Calculated properties

formula	symmetry	system	functional	remark	result
CoKO₂	#129	biaxial ε∥ = +2%, (001) plane	hybrid DFT (HSE06)	not the ground state	largest spin moment on one atom 2.914 μB; energy relative to the unstrained cell 6.643 meV/atom; mean in-plane stress, positive in tension 3.602 GPa
ZnCd₂MgSe₄	#111	-	DFT-PBEsol	-	bulk modulus 54 GPa
Sn₂CuAu₂Ni	#71	+0.75% [001] uniaxial strain	hybrid DFT (HSE06)	-	volume 17.7 Å³/atom
TaMg₂N₃	#12	-	optB88-vdW	doubtful: it includes the strain energy of another functional's geometry	energy relative to the C2/c structure -8.35 meV/atom
Zn₃PbS₃Te	#156	-	r²SCAN+rVV10	-	hole mass (harmonic mean over directions) 0.352 m_e
KNa2TlBrCl3	Pm	+3% biaxial strain in the (001) plane	LDA (VWN)	-	computed band gap 3.41 eV
NbCd3	Pm-3m	-	DFT (LDA)	-	density of states within about 0.2 eV of the Fermi level 0.399 states/eV per atom; mean Fermi velocity 4.939 10⁵ m/s
SnSr₂SiGe	#6	-	BEEF-vdW	-	density of states within about 0.2 eV of the Fermi level 0.356 states/eV per atom